First-principles data

PBEsol ΔSCF on r2SCAN+rVV10 geometries predicts that a C atom (in C4H12NO3Si; bonded to 3 H and C; C-C 1.52 Å) of the adsorbed product of the step O-SiH2(NEt2)* + O3 → O-SiH2(NEtCHMe-OOOH)* (earlier: SiH2(NEt2)2 binds at O-H and loses NEt2 as HNEt2) on α-cristobalite SiO₂ (101) with silanol number αOH = 4.9 nm⁻² (single silanols) (surface coverage 0.61 nm⁻²) (remark: not checked against measurements; the product may have lower forms) has a shift in C 1s core-electron binding energy from that of C bonded to 3 H and C in gas-phase SiH2(NEt2)2 of -0.16 eV.

PBEsol ΔSCF on r2SCAN+rVV10 geometries gives a C atom (bonded to 3 H and C; one of 2 alike) of intact adsorbed Ru(EtCp)2 on clean m-HfO₂(001) (surface coverage 0.95 nm⁻²) (remark: not checked against measurements; the surface is metastable, as it has a lower form; partly dissociated, with a bond stretched by over 18%; a bond of the surface opens) a core-level C 1s binding-energy shift (relative to C bonded to 3 H and C in gaseous Ru(EtCp)2) of -0.08 eV.